Si–O bond cleavage of Si(C₂H₅)(CH₃)₂–OSiH₃ by the F⁻ anion in aqueous solution (cluster model of a silylated oxide or low-k dielectric film), microsolvated by 3 extra waters, 1 mol/L etchant, direct reaction without forming an adduct, not the most favorable path found by PBE0-D3(BJ)/SMD//B3LYP-D4 (remark: this method missed its lab check) → Gibbs free energy barrier at 25 °C (largest rise from the reactants or any preceding minimum) 99.9 kJ/mol